compound & space group & case & method & result \\
\hline
tetragonal RhIn$_{2}$ & P4/mmm & lattice fixed to that of CoIn$_{2}$ & r2SCAN & average distance from each atom to its closest neighbor 2.659 Å; average of the 10 shortest interatomic distances from the Rh site 2.709 Å \\
rhombohedral PtN$_{2}$O$_{2}$ & R$\bar{3}$m & P = 1 GPa & HSE06+D3 & calculated direct gap E$_{g}$,dir 4.081 eV \\
NaInSnF6 & P312 & - & PBEsol & compression modulus 23 GPa \\
trigonal Ga$_{5}$Sb$_{3}$N$_{6}$As$_{2}$ & P3m1 & lattice fixed to that of Ga$_{5}$Al$_{3}$N$_{6}$As$_{2}$ & HSE06 & electronic DOS in a window of about ±0.4 eV centered on the Fermi energy 0.141 states/eV per atom \\